First-principles data

With DD-PBE0 on HSE06 geometries, we obtain for Pt_Zr in monoclinic ZrO2 (P2_1/c) (charge +2, spin 1, about C1 symmetry, nucleus: Zr with 7 O at 2.05 to 2.28 Å, 3.72 Å from the atom with the most spin) (remark: hardly checked against measurements for such a metal; a lower, rearranged state exists; the isotropic part is numerically unsure by about 3 MHz; the isotropic part lacks core polarization) an isotropic hyperfine parameter a for zirconium-91 of -6.42 MHz.